Calculated properties

r²SCAN + transition-state theory gives O interstitial defect in amorphous InGaZnO$_4$, cooling rate = 3 K/ps (average over sites) (remark: a learned potential made the glass; not checked against measurements; it may sooner change its charge at most sites; a lower hop is often missed) a log10 of the per-second rate at which the O–O bond moves to another pair of O by its lowest-barrier path, charge state 0, at 100 °C of 0.7, a log10 of the per-second rate at which the O–O bond moves to another pair of O by its lowest-barrier path, charge state 0, at 250 °C of 4.3 and a log10 of the per-second rate at which the O–O bond moves to another pair of O by its lowest-barrier path, charge state 0, at 400 °C of 6.3.

HISS + transition-state theory with r²SCAN prefactors gives a single H$_2$ molecule in an interstitial position in amorphous 1:1 In-Ga oxide (average over sites adjacent to voids) (remark: a learned potential made the glass; not checked against measurements) a log10 of the lowest-barrier hop rate per second, H$_2$ → H on metal + hydroxyl, charge 0, 100 °C of 3.8 and a log10 of the lowest-barrier hop rate per second, H$_2$ → H on metal + hydroxyl, charge 0, 250 °C of 6.2.

DD-PBE0 + transition-state theory with r²SCAN prefactors gives H interstitial in amorphous In-Sn-O (In:Sn = 1:1) (average over sites) (remark: a learned potential made the glass; not checked against measurements; in r2SCAN it would probably ionise first at some sites; a larger cell would probably lower r2SCAN's barrier at some sites) a common logarithm of the jump frequency in s⁻¹ for the lowest-barrier H migration step among metal cations, charge state -1, at 100 °C of 2.3, a common logarithm of the jump frequency in s⁻¹ for the lowest-barrier H migration step among metal cations, charge state -1, at 250 °C of 5.4 and a common logarithm of the jump frequency in s⁻¹ for the lowest-barrier H migration step among metal cations, charge state -1, at 400 °C of 7.2.